Simulation summary

| compound | space group | system | observed | theory | remark | formation energy from the elements [eV atom⁻¹] |
|---|---|---|---|---|---|---|
| corundum-type In2O3 | R-3c | - | formation enthalpy -925.92 kJ/mol, or -1.9193 eV/atom (α, 298 K) | PBEsol | - | -1.63 |
| Al5GaSe6 | - | freestanding sheet | - | PBEsol | doubtful: it includes the strain energy of another functional's geometry | -0.64 |
| ordered InSe0.5S0.5 | R3m | - | - | optB88-vdW | doubtful: it includes the strain energy of another functional's geometry | -0.58 |
| CSi6Sn | Pm | - | - | LDA | - | 0.18 |
| HfSi6Ta2 | C222 | - | - | r²SCAN | - | -0.46 |
| SnSiO4 | Pmn21 | - | - | PBE | - | -1.99 |
| O4TiV | Cm | - | - | PBE | - | -2.68 |
| O6SeTe | P21/c | - | - | MACE-MPA-0+D3(BJ) (machine-learned potential) | - | -0.69 |
| ScAlO3 | R32 | - | - | PBE | doubtful: it includes the strain energy of another functional's geometry | -3.19 |
| GeI2LaY | R3m | freestanding sheet, 1L | - | PBE+D3(BJ) | - | -1.40 |
| ClI5Rb2Sn | I4mm | - | - | MACE-MPA-0 (machine-learned potential) | - | -1.13 |
| ordered In0.25Ga0.5Al0.25P | Pm | - | - | PET-OMAD-S (machine-learned potential) | - | -0.37 |
| Se8Ta2TiV | C2/m | - | - | vdW-DF-C09 | doubtful: it includes the strain energy of another functional's geometry | -0.73 |
| Bi6SeTe5 | P3m1 | - | - | r²SCAN+D3(BJ) | doubtful: it includes the strain energy of another functional's geometry | -0.24 |
| ordered Zr0.2Ti0.8N | R-3m | - | - | PBEsol | - | -1.89 |
| B6NP5 | P31m | - | - | PBEsol+D3 | doubtful: it includes the strain energy of another functional's geometry | -0.51 |
| cupric oxide | P42/mmc | - | CuO (monoclinic, C2/c): formation enthalpy -155.2 kJ/mol (298 K) | PBEsol | - | -0.62 |
| Cd3ZnS4 | Pmm2 | - | - | PBEsol | - | -0.67 |
| BaGa5 | P6/mmm | - | - | PBEsol | - | -0.32 |
| N2OSiZr | Cm | - | - | SevenNet-0 (machine-learned potential) | - | -1.72 |
| CN5Zr6 | C2/m | - | - | SevenNet-0 (machine-learned potential) | - | -1.60 |
| O6Si2Ti | C222 | - | - | PBE | - | -2.78 |
| rammelsbergite (nickel diarsenide) | Pnnm | - | - | PBEsol | - | -0.28 |
| ordered Ga0.25Al0.75As | R3m | - | - | MACE-MPA-0 (machine-learned potential) | - | -0.45 |
| Ga6P5N | Cm | - | - | MACE-MPA-0 (machine-learned potential) | - | -0.21 |
| cadmium antimonide | Pbca | - | formation enthalpy -14.4 kJ/mol (298 K) | TPSS | doubtful: it includes the strain energy of another functional's geometry | 0.00 |
| Mg4Cd3O7 | C2/m | - | - | PBE | - | -1.89 |
| NiCu2 | Fm-3m | - | - | SevenNet-l3i5 (machine-learned potential) | - | 0.38 |
| RuIrO4 | P-421m | - | - | MACE-MPA-0 (machine-learned potential) | - | -1.06 |
| ordered Hg0.5Zn0.5S | R3m | - | - | PBE | - | -0.54 |
| S4TaZr | P2/m | freestanding sheet, 1L | - | PBE | doubtful: it includes the strain energy of another functional's geometry | -1.28 |
| BiSbSeTe2 | R3m | - | - | PBE+D3(BJ) | - | -0.22 |